First-principles data

| compound | space group | case | theory | remark | result |
|---|---|---|---|---|---|
| quartz (SiO2) | P3221 | C_Si–V_O complex, most favourable atomic arrangement for each defect charge | HSE06 | the supercell may bias an open shell's anisotropy; depends on the cell's size; not checked against measurements | slope of the formation energy with tensile biaxial strain in the (001) plane (charge -1, Fermi level at the valence band top) 43 meV/%; slope of the formation energy with tensile strain under uniaxial stress along [100] (charge -1, Fermi level at the valence band top, minimum over orientations) -74 meV/%; slope of the formation energy with tensile strain under uniaxial stress along [100] (charge -1, Fermi level at the valence band top, maximum over orientations) 79 meV/% |
| zinc-blende phase of Al0.75Sc0.25N in which beryllium substitution for 18.8% of the cations is compensated by vacancies on 6.25% of the nitrogen sublattice | - | no applied stress, one SQS realization with cell contents Al27Sc12Be9N45 | HSE06 on r2SCAN+rVV10 geometries | this method missed its lab check | calculated band gap (counting any defect levels) 2.44 eV |
| H-terminated Si(111) (one H per surface Si atom) | - | etch step (*Si)Si(OH)3 → *Si(OH) + Si(OH)2(g) (Si(OH)2 leaving), simulation box with 1.15 nm² in-plane area | r2SCAN+rVV10 | the saddle covers only part of the step; so low a frequency is only rough | lower bound on the transition state's imaginary frequency 62 cm-1 |
| orthorhombic GeSe | - | Ru_Ge center, optimal growth conditions for doping, Ru at -0.87 eV and Ge at 0 eV on a chemical-potential scale where the pure elements are 0 | r2SCAN+rVV10 with HSE06 band edges | not checked against measurements | formation energy with Fermi level at valence band top (charge 0) 1.88 eV; formation energy with Fermi level at valence band top (charge -1) 2.77 eV; formation energy with Fermi level at valence band top (charge -2) 3.78 eV; formation energy with Fermi level in mid gap 1.88 eV |
| reaction Si(CH3)(OCH(CH2N(CH3)2)(CH3))* → SiOCH(CH2N(CH3)2)(CH3)* + CH3* on Cu(111) | - | - | optB88-vdW//rev-vdW-DF2 | the same calculation in rev-vdW-DF2 missed its lab check | activation barrier from the adsorbed reactant 1.47 eV |
| H-precovered Si(001)-(2×1), reaction site excepted, with one Sn atom in the subsurface directly under the site | - | reaction Cl* + H* → HCl(g) (recombinative desorption) at neighbouring atoms of two dimers in one row (Si-Cl and Si-H), slab model with a 2.36 nm² lateral cell | rev-vdW-DF2//r2SCAN+rVV10 | not checked against measurements | reaction energy (to the separated products) 3.08 eV; reaction energy (to the adsorbed products, before desorption) 2.80 eV; desorption energy of the gaseous product 0.28 eV |
| 4-atom gold nucleus on the clean MgO(100) surface | - | putative global minimum, unreacted with the surface | r2SCAN+rVV10 | this method missed its lab check | binding energy per atom against isolated adatoms (positive if bound) 1.09 eV; energy per atom relative to the bulk metal 1.38 eV; binding energy per atom against free atoms (positive if bound) 2.44 eV; energy to split into adsorbed clusters of 2 and 2 atoms 0.87 eV |
| Ge(100)-(2×1):H with one H per dimer atom | - | etch step (*Ge)2(*GeH)GeF + HCl(g) → (*Ge)2GeClF + *GeH2 (HCl breaking the Ge-Ge dimer bond), simulation box with 1.28 nm² in-plane area | transition-state theory on rev-vdW-DF2//r2SCAN+rVV10 | r2SCAN+rVV10 missed its lab check on barriers | log10 of the rate of crossing the barrier in s⁻¹ (from the gas at 1 Torr, per free site, 25 °C) -11.4; log10 of the rate of crossing the barrier in s⁻¹ (from the gas at 1 Torr, per free site, 250 °C) -5.0; log10 of the rate of crossing the barrier in s⁻¹ (from the gas at 1 Torr, per free site, 600 °C) -1.5; log10 of the rate constant of crossing the barrier in s⁻¹ (from the adsorbed state, 25 °C) -7.1; log10 of the rate constant of crossing the barrier in s⁻¹ (from the adsorbed state, 250 °C) 1.4; log10 of the rate constant of crossing the barrier in s⁻¹ (from the adsorbed state, 600 °C) 5.9 |
| the gas-phase dissociation TaCl(OMe)⁻ → TaCl⁻ + OCH3 | - | - | ωB97M-V//ωB97X-D3(BJ) | not checked against measurements; a ground state's spin is unsure | dissociation energy at 0 K 5.07 eV |
| Ir lattice-matched in-plane to an Os(0001) substrate | - | - | RPBE | the same calculation in r2SCAN+rVV10 missed its lab check on wetting | energy per atom to add monolayer 1 from the unstrained bulk metal (negative if it wets) -0.35 eV; energy per atom to add monolayer 2 from the unstrained bulk metal 0.05 eV; energy per atom to add monolayer 3 from the unstrained bulk metal 0.06 eV; change in surface energy from the first monolayer, against the bulk metal -0.85 J/m²; binding energy per atom of the first monolayer against free atoms (positive if bound) 6.88 eV; energy per atom to bury the first monolayer under the substrate's top layer 0.50 eV |
| amorphous InGaZnO_x (In/Ga/Zn molar ratio 1/1/4) | - | O atom (neighbours Zn at 1.95 Å (which has 4 O), Zn at 1.97 Å (3 O), Zn at 2.00 Å (4 O), In at 2.30 Å (5 O); 1.88 Å from the defect) at an O vacancy (charge +2; the missing O was bonded to 1 In and 3 Zn; nearest metals In at 2.0 Å, Zn at 2.4 Å, Zn at 2.4 Å, Zn at 2.5 Å and Zn at 3.1 Å) | LAK ΔSCF on r2SCAN geometries | not checked against measurements; a learned potential made the glass; without the cell's charged background, about 0.2 eV higher per unit of positive charge | core-level O 1s binding-energy shift (relative to its element's mean in the defect-free film) 0.59 eV |
| gas-phase reaction Pt(dmap)2 → Pt(dmap) + dmap | - | dmap: 1-dimethylamino-2-propoxo | CCSD(T)//PBE0-D3(BJ) | not checked against measurements | bond dissociation enthalpy at 298 K 551.7 kJ/mol |